1. SrLaNi2N2 (P-4m2): DFT-HSE06 electronic density of states near the Fermi level (within about 0.2 eV) 0.164 states/eV per atom, spin polarization near EF -88.55 %, largest single-site spin moment (m_max) 0.548 Bohr magnetons
2. CuAl5 (No. 164): DFT (LDA) atomic volume 15 Å3/atom
3. Ca2Cd3Se4Te (Cm): MS-PBEl computed lowest direct band-gap energy E_dir 1.424 eV
4. Ta2Zr2Ru (No. 139): DFT-PBEsol bulk modulus 127 GPa